First-principles data

We ran HSE06 on Cd₂SeS₂I₂ (Amm2) and found that its formation enthalpy is -0.47 eV per atom.

We ran r2SCAN on UTiO₄ (C2/c) and found that its formation enthalpy is -3.46 eV per atom.